* InGa4As5 [R3m], Hg substituting for Ga (site 1 of 4), 1 in 16: r2SCAN+D4 (remark: doubtful: it includes the strain energy of another functional's geometry) ΔE_sub 1.7 eV
* TaTe4Zr [P-3m1], Cr incorporated on the Ta sublattice, site fraction 1/4: rev-vdW-DF2 ΔE_sub 0.5 eV
* Cd5Se6Zn [R3], In incorporated on the Cd sublattice (site 2 of 3), site fraction 1/10: PBEsol ΔE_sub 0.8 eV
* tetraindium tritelluride [R-3m], Pb incorporated on the In sublattice (next to 6 Te), site fraction 1/16: r²SCAN ΔE_sub -0.2 eV
* MoNbS4 [Pmma], Ta incorporated on the Nb sublattice, site fraction 1/4: PBE+D3(BJ) ΔE_sub 0.0 eV
* B4ScTa [Pmmm], Hf incorporated on the Sc sublattice, site fraction 1/4: SevenNet-l3i5 (machine-learned potential) ΔE_sub -0.1 eV
* BaAu5 [P6/mmm], Ca substituting for Ba, 1 in 6: PBEsol ΔE_sub 0.2 eV
* GaIn3Se2Te2 [P3m1], I incorporated on the Te sublattice (next to 3 Ga), site fraction 1/8: PBE+D3 (remark: doubtful: it includes the strain energy of another functional's geometry) ΔE_sub 0.4 eV
* CsCl-type HgLa [Pm-3m], Sc incorporated on the La sublattice, site fraction 1/16: PBE ΔE_sub 0.5 eV
* Ag2Mg [Immm], Li incorporated on the Mg sublattice, site fraction 1/9: LDA ΔE_sub 0.1 eV
* HfS8Ti2Zr [Pm], Cu incorporated on the Ti sublattice (site 1 of 2), site fraction 1/4: PBEsol ΔE_sub 5.0 eV
* ordered AlAs0.6Sb0.4 [C2], Te incorporated on the Sb sublattice, site fraction 1/6: PBE+D3 (remark: doubtful: it includes the strain energy of another functional's geometry) ΔE_sub 0.2 eV